Simulation summary

Crystal & Case & Theory & Remark & Result \\
\hline
near-interfacial aluminum vacancy in the Al$_2$O$_3$/Al$_{0.25}$Ga$_{0.75}$N(0001) system & Al$_{0.25}$Ga$_{0.75}$N side of interface 1, the Ga-face (0001) of Al$_{0.25}$Ga$_{0.75}$N facing Al$_2$O$_3$, 6.0 Å in, 4 N neighbours & DFT-HSE06 & one site in one model & net spin magnetic moment in charge state -1 2 μB; smallest N-N interatomic distance across the vacant site (charge state -1) 3.41 Å; Hirshfeld spin moment of the N atom carrying the most spin, charge state -1 0.74 μB \\
bare monoclinic HfO2(001) & surface Hf atom (bonded to 6 O, and to Cl of the adsorbate; 1.1 Å below the adsorbate-free surface's top heavy atom; one of 2 alike) beside intact adsorbed SiCl4, coverage 0.95 per nm² & PBEsol ΔSCF on r2SCAN+rVV10 geometries & its lab check passed, but had no case like this; the surface is metastable, as it has a lower form; its calibration, in a metal, may not carry over; at best metastable, as a reacted form is lower; less sure for a transition metal in a compound & Hf 4f7/2 core ionization energy (relative to the vacuum level of the surface with no adsorbate, calibrated using one experimental peak) 21.92 eV \\
scandium-doped Hf$_{0.5}$Zr$_{0.5}$O$_2$, antipolar orthorhombic phase (Pbca), 12.5% of cation sites doped, 3.12% of oxygen sites vacant as compensation & coherent with the (001) plane of the polar phase at -2% biaxial strain, in its own most stable orientation, one SQS supercell (Hf$_{14}$Zr$_{14}$Sc$_4$O$_{62}$) & DFT (LDA) & not checked against measurements & minimum pseudocubic lattice parameter 4.906 Å; intermediate pseudocubic lattice constant 5.039 Å; longest cell edge in the pseudocubic setting 5.182 Å \\
reaction NiCp(NO)* → Ni(Cp)* + NO* on Al/Ni-terminated NiAl(110) precovered with 22.4 Ni per nm² & surface cell area 0.94 nm² & rev-vdW-DF2 & this method missed its lab check on clean surfaces' barriers; the surface itself rearranges; the layer rearranges into a higher form than its reference, and a lower one may exist & saddle-point energy with respect to the gaseous reactant -3.10 eV \\